Calculated properties

DFT (r2SCAN) run on Ba₂IrO₄ (I4/mmm, #139), dilute solid solution of copper (remark: it replaces Ir) finished: dissolution enthalpy under solute-saturated conditions = -0.25 eV, ΔV = 2.7 Å³ per solute atom, impurity magnetic moment = 0.7 μB
DFT (r2SCAN) run on Mn₃B₄ (Immm, #71), dilute solid solution of iridium (remark: it replaces Mn) finished: dissolution enthalpy under solute-saturated conditions = 0.46 eV, ΔV = 5.1 Å³ per solute atom, impurity magnetic moment = 0.3 μB